Computed values

Crystal & Space group & System & Functional & Remark & Result \\
\hline
Co & P63/mmc & step along [0001] on the (10-10) surface, unreconstructed, terrace ending in a close pair of planes, one layer high, from the vicinal (2-1-10) surface with terraces 3.7 Å wide, second lowest-energy edge termination in PBEsol, whose least coordinated atom is Co with 5 neighbours, mean over the Co atoms with 9 neighbours within 2.92 Å & GGA-PBEsol & - & displacement Δz from the ideal bulk site along the outward normal of the vicinal surface 0.00 Å; average bond length change relative to bulk -1.0 %; centroid of the occupied d-projected DOS with respect to EF -2.10 eV; magnetic moment on the atom 1.69 Bohr magnetons \\
amorphous In-Ga oxide (In:Ga = 2:1) & - & Ga atom (with a share of the trapped electrons; neighbours O at 1.83, 1.88 and 1.90 Å; nearest metal In at 2.95 Å; 2.68 Å from the defect) at an O vacancy holding one H (charge -1; as H on metal; the missing O was bonded to 4 In; nearest metals In at 2.1 Å, In at 2.2 Å, In at 2.3 Å, In at 2.4 Å and Ga at 2.7 Å) & r²SCAN & not checked against measurements; a learned potential made the glass; it may ionize in a larger cell; metals trap two of the electrons, and in HSE06 such forms are almost never as stable as charge +1; without the cell's charged background, about 0.2 eV higher per unit of positive charge; with the core hole its sign may differ & initial-state contribution to the Ga 1s binding energy shift from the average over Ga atoms in the defect-free film -0.18 eV; initial-state Ga 1s core-level binding energy shift relative to the same atom in the defect-free structure 0.14 eV \\